{"formula": "amorphous indium gallium oxide (In:Ga = 3:1 in atomic ratio) with interstitial hydrogen", "case": "180-atom model no. 7, EF = E_CBM, chemical potential from ½H2", "xc": "DD-PBE0", "remark": "a learned potential made the glass; not checked against measurements; includes a lasting rearrangement of the glass", "formation energy at the energetically preferred site for a hydroxyl beside a pair of trapped electrons, net charge -1 [eV]": 0.29}
{"formula": "V_O defect in amorphous In-Zn oxide, In/Zn = 1/1", "case": "162-atom model no. 7, EF = E_CBM, chemical potential from ½O2", "xc": "r2SCAN", "remark": "a learned potential made the glass; not checked against measurements", "formation energy E^f[X^q] of the lowest-energy site, q = +2 [eV]": 1.32, "formation energy E^f[X^q] of the lowest-energy site, q = 0 [eV]": 2.62}
{"formula": "interstitial H in amorphous Ga2O3", "case": "mean over samples, Fermi level at the conduction band minimum, against ½H2", "xc": "HISS", "remark": "a learned potential made the glass; not checked against measurements", "formation energy E^f[X^q] of the lowest-energy site, q = +1 [eV]": 0.10, "ΔEf(q = -1) at the lowest-energy site, with q = -1 limited to the hydride [eV]": -0.31}
{"formula": "amorphous indium gallium oxide (In:Ga = 1:2 in atomic ratio) with interstitial hydrogen", "case": "180-atom model no. 3, EF = E_CBM, chemical potential from ½H2", "xc": "HSE06", "remark": "a learned potential made the glass; not checked against measurements", "formation energy E^f[X^q] of the lowest-energy site, q = +1 [eV]": -0.74, "ΔEf(q = -1) at the lowest-energy site, with q = -1 limited to the hydride [eV]": 0.70, "formation energy at the energetically preferred site for a hydroxyl beside a pair of trapped electrons, net charge -1 [eV]": 0.40}
{"formula": "interstitial H in amorphous Ga-Zn oxide (Ga:Zn = 1:5)", "case": "150-atom sample no. 5, Fermi level at the conduction band minimum, against ½H2", "xc": "DD-PBE0", "remark": "a learned potential made the glass; not checked against measurements", "formation energy E^f[X^q] of the lowest-energy site, q = +1 [eV]": -0.38, "ΔEf(q = -1) at the lowest-energy site, with q = -1 limited to the hydride [eV]": 0.05}
{"formula": "interstitial hydrogen in amorphous indium gallium zinc oxide (In:Ga:Zn = 2:1:1)", "case": "sample-averaged, Fermi level at the conduction band minimum (n-type limit), ½H2 reference", "xc": "DD-PBE0", "remark": "a learned potential made the glass; not checked against measurements", "formation energy E^f[X^q] of the lowest-energy site, q = +1 [eV]": -0.89, "ΔEf(q = -1) at the lowest-energy site, with q = -1 limited to the hydride [eV]": 0.41}
{"formula": "interstitial H in amorphous In-Ga-Zn oxide (In:Ga:Zn = 1:3:2)", "case": "168-atom sample no. 2, Fermi level at the conduction band minimum, against ½H2", "xc": "HSE06 (relaxed in HSE06)", "remark": "a learned potential made the glass; not checked against measurements; includes a lasting rearrangement of the glass", "formation energy at the energetically preferred site for a hydroxyl beside a pair of trapped electrons, net charge -1 [eV]": 0.20}
{"formula": "V_O defect in amorphous In-Zn oxide, In/Zn = 5/1", "case": "174-atom model no. 7, EF = E_CBM, chemical potential from ½O2", "xc": "HSE06", "remark": "a learned potential made the glass; not checked against measurements; corrected for the glass's own relaxation", "formation energy E^f[X^q] of the lowest-energy site, q = +2 [eV]": 0.86}
{"formula": "oxygen vacancy in amorphous indium–gallium–zinc oxide (In:Ga:Zn atomic ratio 1:4:1)", "case": "174-atom model no. 2, EF = E_CBM, chemical potential from ½O2", "xc": "r2SCAN", "remark": "a learned potential made the glass; not checked against measurements", "formation energy E^f[X^q] of the lowest-energy site, q = +2 [eV]": 2.72, "formation energy E^f[X^q] of the lowest-energy site, q = 0 [eV]": 2.90}
{"formula": "amorphous indium zinc oxide (In:Zn = 1:3 in atomic ratio) with interstitial hydrogen", "case": "153-atom model no. 6, EF = E_CBM, chemical potential from ½H2", "xc": "DD-PBE0", "remark": "a learned potential made the glass; not checked against measurements", "formation energy E^f[X^q] of the lowest-energy site, q = +1 [eV]": -1.18, "ΔEf(q = -1) at the lowest-energy site, with q = -1 limited to the hydride [eV]": 0.72}
{"formula": "amorphous indium zinc oxide (In:Zn = 1:5 in atomic ratio) with interstitial hydrogen", "case": "sample-averaged, Fermi level at the conduction band minimum (n-type limit), ½H2 reference", "xc": "HISS", "remark": "a learned potential made the glass; not checked against measurements", "formation energy E^f[X^q] of the lowest-energy site, q = +1 [eV]": -0.88, "ΔEf(q = -1) at the lowest-energy site, with q = -1 limited to the hydride [eV]": 0.23}
{"formula": "interstitial H in amorphous In-Ga-Zn oxide (In:Ga:Zn = 2:1:2)", "case": "161-atom sample no. 4, Fermi level at the conduction band minimum, against ½H2", "xc": "r2SCAN", "remark": "a learned potential made the glass; not checked against measurements; includes a lasting rearrangement of the glass", "formation energy at the energetically preferred site for a hydroxyl beside a pair of trapped electrons, net charge -1 [eV]": 0.31}
{"formula": "oxygen vacancy in amorphous In2O3", "case": "180-atom model no. 2, EF = E_CBM, chemical potential from ½O2", "xc": "HSE06", "remark": "a learned potential made the glass; not checked against measurements", "formation energy E^f[X^q] of the lowest-energy site, q = +2 [eV]": 1.03, "formation energy E^f[X^q] of the lowest-energy site, q = 0 [eV]": 2.23}
{"formula": "an O vacancy in amorphous InGaZnO4 of low density (4.75 g/cm³)", "case": "168-atom sample no. 7, Fermi level at the conduction band minimum, against ½O2", "xc": "HSE06", "remark": "a learned potential made the glass; not checked against measurements", "formation energy E^f[X^q] of the lowest-energy site, q = +2 [eV]": 2.80, "formation energy E^f[X^q] of the lowest-energy site, q = 0 [eV]": 2.45}
{"formula": "interstitial hydrogen in amorphous indium gallium zinc oxide (In:Ga:Zn = 4:1:1)", "case": "174-atom model no. 6, EF = E_CBM, chemical potential from ½H2", "xc": "HSE06 (relaxed in HSE06)", "remark": "a learned potential made the glass; not checked against measurements", "formation energy E^f[X^q] of the lowest-energy site, q = +1 [eV]": -1.74, "ΔEf(q = -1) at the lowest-energy site, with q = -1 limited to the hydride [eV]": 0.79}
{"formula": "oxygen vacancy in amorphous indium–gallium–zinc oxide (In:Ga:Zn atomic ratio 3:1:2)", "case": "168-atom model no. 1, EF = E_CBM, chemical potential from ½O2", "xc": "HISS", "remark": "a learned potential made the glass; not checked against measurements; corrected for the glass's own relaxation", "formation energy E^f[X^q] of the lowest-energy site, q = +2 [eV]": 2.09}
{"formula": "V_O defect in amorphous In-Ga oxide, In/Ga = 1/1", "case": "180-atom model no. 8, EF = E_CBM, chemical potential from ½O2", "xc": "HSE06", "remark": "a learned potential made the glass; not checked against measurements", "formation energy E^f[X^q] of the lowest-energy site, q = 0 [eV]": 2.53}
{"formula": "oxygen vacancy in amorphous indium–gallium–zinc oxide (In:Ga:Zn atomic ratio 2:1:3)", "case": "162-atom model no. 7, EF = E_CBM, chemical potential from ½O2", "xc": "HSE06 (relaxed in HSE06)", "remark": "a learned potential made the glass; not checked against measurements", "formation energy E^f[X^q] of the lowest-energy site, q = +2 [eV]": 2.26, "formation energy E^f[X^q] of the lowest-energy site, q = 0 [eV]": 2.60}
{"formula": "interstitial hydrogen in amorphous indium gallium zinc oxide (In:Ga:Zn = 5:1:3)", "case": "168-atom model no. 1, EF = E_CBM, chemical potential from ½H2", "xc": "HISS", "remark": "a learned potential made the glass; not checked against measurements", "formation energy E^f[X^q] of the lowest-energy site, q = +1 [eV]": -1.05, "ΔEf(q = -1) at the lowest-energy site, with q = -1 limited to the hydride [eV]": 0.27, "formation energy at the energetically preferred site for a hydroxyl beside a pair of trapped electrons, net charge -1 [eV]": 0.40}
{"formula": "interstitial H in amorphous Ga-Zn oxide (Ga:Zn = 1:1)", "case": "162-atom sample no. 2, Fermi level at the conduction band minimum, against ½H2", "xc": "DD-PBE0", "remark": "a learned potential made the glass; not checked against measurements", "ΔEf(q = -1) at the lowest-energy site, with q = -1 limited to the hydride [eV]": -0.77}
{"formula": "interstitial hydrogen in amorphous indium gallium zinc oxide (In:Ga:Zn = 5:1:6)", "case": "162-atom model no. 6, EF = E_CBM, chemical potential from ½H2", "xc": "HSE06 (relaxed in HSE06)", "remark": "a learned potential made the glass; not checked against measurements", "formation energy E^f[X^q] of the lowest-energy site, q = +1 [eV]": -0.89, "ΔEf(q = -1) at the lowest-energy site, with q = -1 limited to the hydride [eV]": 0.81}
{"formula": "amorphous indium gallium oxide (In:Ga = 1:5 in atomic ratio) with interstitial hydrogen", "case": "180-atom model no. 2, EF = E_CBM, chemical potential from ½H2", "xc": "HSE06", "remark": "a learned potential made the glass; not checked against measurements; includes a lasting rearrangement of the glass", "formation energy at the energetically preferred site for a hydroxyl beside a pair of trapped electrons, net charge -1 [eV]": -0.24}
{"formula": "oxygen vacancy in amorphous indium–gallium–zinc oxide (In:Ga:Zn atomic ratio 1:1:4)", "case": "156-atom model no. 6, EF = E_CBM, chemical potential from ½O2", "xc": "HSE06 (relaxed in HSE06)", "remark": "a learned potential made the glass; not checked against measurements", "formation energy E^f[X^q] of the lowest-energy site, q = +2 [eV]": 2.17, "formation energy E^f[X^q] of the lowest-energy site, q = 0 [eV]": 2.76}
{"formula": "amorphous indium gallium oxide (In:Ga = 2:1 in atomic ratio) with interstitial hydrogen", "case": "180-atom model no. 5, EF = E_CBM, chemical potential from ½H2", "xc": "HISS", "remark": "a learned potential made the glass; not checked against measurements; includes a lasting rearrangement of the glass", "formation energy at the energetically preferred site for a hydroxyl beside a pair of trapped electrons, net charge -1 [eV]": 0.37}
{"formula": "interstitial H in amorphous In-Ga-Zn oxide (In:Ga:Zn = 1:1:2)", "case": "162-atom sample no. 7, Fermi level at the conduction band minimum, against ½H2", "xc": "HSE06", "remark": "a learned potential made the glass; not checked against measurements", "ΔEf(q = -1) at the lowest-energy site, with q = -1 limited to the hydride [eV]": 0.54}
{"formula": "oxygen vacancy in amorphous indium–gallium–zinc oxide (In:Ga:Zn atomic ratio 10:1:1)", "case": "177-atom model no. 4, EF = E_CBM, chemical potential from ½O2", "xc": "DD-PBE0", "remark": "a learned potential made the glass; not checked against measurements", "formation energy E^f[X^q] of the lowest-energy site, q = +2 [eV]": 1.69, "formation energy E^f[X^q] of the lowest-energy site, q = 0 [eV]": 2.41}
{"formula": "interstitial hydrogen in amorphous indium gallium zinc oxide (In:Ga:Zn = 3:2:1)", "case": "sample-averaged, Fermi level at the conduction band minimum (n-type limit), ½H2 reference", "xc": "HSE06 (relaxed in HSE06)", "remark": "a learned potential made the glass; not checked against measurements", "formation energy E^f[X^q] of the lowest-energy site, q = +1 [eV]": -1.09, "ΔEf(q = -1) at the lowest-energy site, with q = -1 limited to the hydride [eV]": 0.76}
{"formula": "V_O defect in amorphous Ga-Zn oxide, Ga/Zn = 2/1", "case": "168-atom model no. 8, EF = E_CBM, chemical potential from ½O2", "xc": "DD-PBE0", "remark": "a learned potential made the glass; not checked against measurements", "formation energy E^f[X^q] of the lowest-energy site, q = 0 [eV]": 2.69}
{"formula": "interstitial hydrogen in amorphous indium gallium zinc oxide (In:Ga:Zn = 4:2:3)", "case": "168-atom model no. 4, EF = E_CBM, chemical potential from ½H2", "xc": "HISS", "remark": "a learned potential made the glass; not checked against measurements; includes a lasting rearrangement of the glass", "formation energy at the energetically preferred site for a hydroxyl beside a pair of trapped electrons, net charge -1 [eV]": -0.09}
{"formula": "interstitial hydrogen in amorphous indium gallium zinc oxide (In:Ga:Zn = 2:3:1)", "case": "174-atom model no. 4, EF = E_CBM, chemical potential from ½H2", "xc": "r2SCAN", "remark": "a learned potential made the glass; not checked against measurements", "formation energy E^f[X^q] of the lowest-energy site, q = +1 [eV]": -1.24, "ΔEf(q = -1) at the lowest-energy site, with q = -1 limited to the hydride [eV]": 0.80}
{"formula": "amorphous gallium zinc oxide (Ga:Zn = 5:1 in atomic ratio) with interstitial hydrogen", "case": "174-atom model no. 8, EF = E_CBM, chemical potential from ½H2", "xc": "r2SCAN", "remark": "a learned potential made the glass; not checked against measurements", "formation energy E^f[X^q] of the lowest-energy site, q = +1 [eV]": -0.36, "ΔEf(q = -1) at the lowest-energy site, with q = -1 limited to the hydride [eV]": 0.50, "formation energy at the energetically preferred site for a hydroxyl beside a pair of trapped electrons, net charge -1 [eV]": 0.35}
{"formula": "an O vacancy in amorphous In-Ga-Zn oxide (In:Ga:Zn = 1:2:1)", "case": "171-atom sample no. 3, Fermi level at the conduction band minimum, against ½O2", "xc": "HISS", "remark": "a learned potential made the glass; not checked against measurements", "formation energy E^f[X^q] of the lowest-energy site, q = 0 [eV]": 2.99}